Computed values

When BaYMnS$_{4}$ (space group P2$_{1}$/m, monoclinic) is calculated with DFT-PBEsol, the density of states N(E) averaged over approximately E$_{F}$ ± 0.4 eV is 0.272 states/eV per atom, the spin polarization near the Fermi level is 93.23 % and the maximum spin magnetic moment on a single atom is 3.135 μ_B.
When Ga$_{2}$TeS (space group P2/m, monoclinic) is calculated with SCAN, the computed E$_{gap}$ is 0.82 eV.